compound & space group & case & method & result & expt. \\
\hline
sodium tungsten selenide (Na$_{2}$WSe$_{4}$) & Fd$\bar{3}$m & - & PBE & energy of formation -0.61 eV/atom & - \\
Bi2Te3 & R-3m & -1.6% biaxial strain in the (0001) plane & HSE06@PBE & computed smallest direct gap 0.621 eV & unstrained Bi2Te3 (R-3m): smallest direct gap 0.18 eV \\
lithium gallium telluride (LiGaTe$_{2}$) & - & nanosheet & PBEsol & height between the outermost atoms 6.571 Å; lattice constant a 3.454 Å & - \\
GeSiO4 & Cmmm & +2.4% uniaxial strain along [001] & HSE06@PBE & computed smallest direct gap 4.773 eV & - \\